DFT results

clean molybdenum (110) surface, MoF6 adsorbed on a full inhibitor layer of butanethiol (bound by BuSH → C4H9S* + ½ H2; 5.9 per nm²), less one molecule per cell,, 1.54 nm² supercell; transition-state theory on r²SCAN+rVV10 (remark: not checked against measurements; with estimated vibrations); Arrhenius activation energy of molecular desorption (400 °C) 2.36 eV; log10 of the prefactor of molecular desorption in s⁻¹ (400 °C) 16.2; log10 of the rate constant of molecular desorption in s⁻¹ (250 °C) -6.6; log10 of the rate constant of molecular desorption in s⁻¹ (400 °C) -1.4; log10 of the rate constant of molecular desorption in s⁻¹ (550 °C) 1.8
clean iridium (111) surface, bis(ethylcyclopentadienyl)ruthenium adsorbed on a full inhibitor layer of (dimethylamino)trimethylsilane (bound by SiMe3(NMe2) → SiC5H14N* + ½ H2; 1.9 per nm²), 1.59 nm² supercell; transition-state theory on rev-vdW-DF2//r²SCAN+rVV10 (remark: not checked against measurements; with estimated vibrations); Arrhenius activation energy of molecular desorption (250 °C) 0.64 eV; log10 of the rate constant of molecular desorption in s⁻¹ (150 °C) 10.6; log10 of the rate constant of molecular desorption in s⁻¹ (250 °C) 12.1; log10 of the rate constant of molecular desorption in s⁻¹ (350 °C) 13.0
amorphous SiO2 with 4.1 OH per nm², bis(ethylcyclopentadienyl)ruthenium adsorbed on a full inhibitor layer of phenylphosphonic acid (bound by PhPO3H2 + OH* → PC6H6O3* + H2O; 3.4 per nm²), less one molecule per cell,, 1.45 nm² cell; transition-state theory on optB88-vdW//r²SCAN+rVV10 (remark: not checked against measurements; one patch of a glass that a learned potential made; the slab has a lower form; with estimated vibrations); Arrhenius activation energy of molecular desorption (250 °C) 0.92 eV; log10 of the rate constant of molecular desorption in s⁻¹ (150 °C) 7.2; log10 of the rate constant of molecular desorption in s⁻¹ (250 °C) 9.3; log10 of the rate constant of molecular desorption in s⁻¹ (350 °C) 10.8
unpassivated a-HfO2 slab without adsorbates, bis(ethylcyclopentadienyl)ruthenium adsorbed on a full inhibitor layer of aniline (bound by aniline → C6H6N* + H*; 1.7 per nm²), 1.19 nm² supercell; transition-state theory on rev-vdW-DF2//r²SCAN+rVV10 (remark: not checked against measurements; crowded by its periodic images; one patch of a glass that a learned potential made; with estimated vibrations); Arrhenius activation energy of molecular desorption (250 °C) 0.72 eV; log10 of the rate constant of molecular desorption in s⁻¹ (150 °C) 9.6; log10 of the rate constant of molecular desorption in s⁻¹ (250 °C) 11.3; log10 of the rate constant of molecular desorption in s⁻¹ (350 °C) 12.4
bare W(110), triethylaluminium adsorbed on a full inhibitor layer of aniline (bound by aniline → C6H6N* + ½ H2; 2.7 per nm²), less one molecule per cell,, 1.48 nm² cell; transition-state theory on optB88-vdW//r²SCAN+rVV10 (remark: not checked against measurements; with estimated vibrations); Arrhenius activation energy of molecular desorption (250 °C) 1.77 eV; log10 of the rate constant of molecular desorption in s⁻¹ (150 °C) -0.7; log10 of the rate constant of molecular desorption in s⁻¹ (250 °C) 3.4; log10 of the rate constant of molecular desorption in s⁻¹ (350 °C) 6.1
bare amorphous Al2O3, bis(cyclopentadienyl)ruthenium adsorbed, 1.11 nm² cell; transition-state theory on optB88-vdW//r²SCAN+rVV10 (remark: not checked against measurements; includes a rearrangement of the surface; one patch of a glass that a learned potential made); Arrhenius activation energy of molecular desorption (250 °C) 1.25 eV; log10 of the rate constant of molecular desorption in s⁻¹ (150 °C) 2.3; log10 of the rate constant of molecular desorption in s⁻¹ (250 °C) 5.2; log10 of the rate constant of molecular desorption in s⁻¹ (350 °C) 7.1; log10 of the rate constant of molecular desorption in s⁻¹ (450 °C) 8.5
clean TiN (100) facet, Mo(CO)6 adsorbed on a full inhibitor layer of (dimethylamino)dimethyl(octyl)silane (bound by SiMe2(nOct)(NMe2) → SiC12H28N* + ½ H2; 1.1 per nm²), less one molecule per cell,, 1.78 nm² supercell; transition-state theory on optB88-vdW//r²SCAN+rVV10 (remark: not checked against measurements; its electronic state is in doubt; with estimated vibrations); Arrhenius activation energy of molecular desorption (250 °C) 1.61 eV; log10 of the rate constant of molecular desorption in s⁻¹ (150 °C) -0.3; log10 of the rate constant of molecular desorption in s⁻¹ (250 °C) 3.4; log10 of the rate constant of molecular desorption in s⁻¹ (350 °C) 5.9
amorphous Si3N4 functionalized with fluorine at 4.3 atoms/nm² and NH at 4.3 groups/nm², methoxo(methyl)bis(methylcyclopentadienyl)hafnium adsorbed, 1.16 nm² supercell; transition-state theory on optB88-vdW//r²SCAN+rVV10 (remark: not checked against measurements; one patch of a glass that a learned potential made; the slab has a lower form); Arrhenius activation energy of molecular desorption (250 °C) 1.09 eV; log10 of the rate constant of molecular desorption in s⁻¹ (150 °C) 5.9; log10 of the rate constant of molecular desorption in s⁻¹ (250 °C) 8.5; log10 of the rate constant of molecular desorption in s⁻¹ (350 °C) 10.1; log10 of the rate constant of molecular desorption in s⁻¹ (450 °C) 11.3
clean cobalt (0001) surface, bis(cyclopentadienyl)ruthenium adsorbed, 0.84 nm² supercell; transition-state theory on r²SCAN+rVV10 (remark: crowded by its periodic images; the adsorbed molecule has a nearly broken bond); Arrhenius activation energy of molecular desorption (250 °C) 1.53 eV; log10 of the prefactor of molecular desorption in s⁻¹ (250 °C) 16.0; log10 of the rate constant of molecular desorption in s⁻¹ (150 °C) -2.3; log10 of the rate constant of molecular desorption in s⁻¹ (250 °C) 1.2; log10 of the rate constant of molecular desorption in s⁻¹ (350 °C) 3.6; log10 of the rate constant of molecular desorption in s⁻¹ (450 °C) 5.2
clean ruthenium (0001) surface, bis(ethylcyclopentadienyl)ruthenium adsorbed on a full inhibitor layer of benzoic acid (bound by PhCOOH → C7H5O2* + ½ H2; 1.9 per nm²), 1.57 nm² supercell; transition-state theory on optB88-vdW//r²SCAN+rVV10 (remark: not checked against measurements; with estimated vibrations); Arrhenius activation energy of molecular desorption (250 °C) 1.01 eV; log10 of the rate constant of molecular desorption in s⁻¹ (150 °C) 6.2; log10 of the rate constant of molecular desorption in s⁻¹ (250 °C) 8.5; log10 of the rate constant of molecular desorption in s⁻¹ (350 °C) 10.1
clean platinum (111) surface, (1,3-cyclohexadiene)(p-cymene)ruthenium adsorbed, 1.07 nm² supercell; transition-state theory on r²SCAN+rVV10 (remark: crowded by its periodic images; its electronic state is in doubt; the adsorbed molecule has a nearly broken bond); Arrhenius activation energy of molecular desorption (250 °C) 3.49 eV; log10 of the prefactor of molecular desorption in s⁻¹ (250 °C) 20.4; log10 of the rate constant of molecular desorption in s⁻¹ (150 °C) -21.2; log10 of the rate constant of molecular desorption in s⁻¹ (250 °C) -13.2; log10 of the rate constant of molecular desorption in s⁻¹ (350 °C) -7.9; log10 of the rate constant of molecular desorption in s⁻¹ (450 °C) -4.0